monoclinic Ca<sub>2</sub>Zr<sub>3</sub>O<sub>8</sub> (space group #12) | DFT (r2SCAN) | compression modulus: 122 GPa